Simulation summary

Y3MnC3 in Cmcm; r2SCAN meta-GGA; principal EFG component Vzz at the Mn site: 4.65 ×10²¹ V/m²; η of the EFG at Mn: 0.80; magnitude of the Mn quadrupole coupling constant: 37.1 MHz; highest-frequency Mn NQR line: 10.1 MHz
triclinic C3H3O2N4I in P-1, No. 2; r2SCAN+rVV10; bulk modulus B0: 15 GPa
Ba4BiInO8 in Cmmm; r2SCAN meta-GGA; D_calc: 6.88 g/cm^3
orthorhombic YAgAl intermetallic in Imm2, No. 44; r2SCAN meta-GGA; formation energy per atom: -0.5 eV/atom
orthorhombic magnesium nickel phosphide Mg2NiP in Amm2, No. 38; r2SCAN meta-GGA; perceptual lightness L*: 74; a* value: 2; b* value: 6; C*ab: 7
monoclinic yttrium copper telluride YCu2Te3 in C2/m, No. 12; r2SCAN+rVV10; average net Bader charge per Y atom: 1.76 e; average net Bader charge per Cu atom: 0.14 e; average net Bader charge per Te atom: -0.68 e
Ti2V2N3 in C2/m; r2SCAN meta-GGA; G: 121 GPa; Young modulus: 310 GPa; Poisson's ratio (μ): 0.28; D_calc: 5.60 g/cm^3; bulk modulus: 228 GPa; AU: 1.1
monoclinic Re2SbO6 in C2/c, No. 15; r2SCAN meta-GGA; minimum Re–O interatomic distance: 1.91 Å; minimum Sb–O interatomic distance: 2.02 Å
C10H14N2O4S in P-1; r2SCAN+rVV10; hull distance: 182 meV atom⁻¹; cohesive energy Ec: 4.66 eV/atom; D_calc: 1.45 g/cm^3
orthorhombic potassium thallium silver iodide KTlAg2I4 in I222, No. 23; r2SCAN+rVV10; mean Bader atomic volume of potassium: 22.6 Å3; mean Bader atomic volume of thallium: 32.9 Å3; mean Bader atomic volume of silver: 25.1 Å3; mean Bader atomic volume of iodine: 46.2 Å3
triclinic C17H14AuClN2 in P-1, No. 2; r2SCAN+rVV10; minimum H–C interatomic distance: 1.08 Å; nearest-neighbour C–C distance: 1.35 Å; minimum N–C interatomic distance: 1.35 Å; minimum Au–C interatomic distance: 1.97 Å; minimum Au–Cl interatomic distance: 2.30 Å
KPuTeSe in R3m; r2SCAN+rVV10; magnetic moment on the plutonium atom: 4.86 μB; magnetic moment on the tellurium atom: -0.08 μB; magnetic moment on the selenium atom: -0.07 μB